Ba5SrLa2Sn8 (I4/mmm) was studied in r2SCAN, where its density of states within about 0.4 eV of the Fermi level equals 0.559 states/eV per atom.

LaPb2BiO6 (lanthanum lead bismuth oxide) (R-3) was studied in r2SCAN, where its formation energy equals -1.79 eV/atom.